According to hybrid DFT (HSE06), a Si dangling bond (backed by two N and one O) with added Br near the interface of Si4O5N2 on Si(001) (1.9 Å into the amorphous Si4O5N2 from interface 1) (remark: one site in one model; the site was built around H, so may be tight; a lower structure may be missing; not checked against measurements) has a detachment energy of bromine as a free atom, with the charge state staying at 0 of 3.56 eV, a Br detachment energy to a free atom (electron chemical potential at the Si valence band top, positive if bound) of 2.43 eV, a binding energy relative to an isolated Br atom with the Fermi level at Si midgap (positive = bound) of 2.99 eV and a binding energy referenced to a single Br atom in vacuum (n-type limit with E_F at the Si CBM, positive for exothermic binding) of 3.56 eV.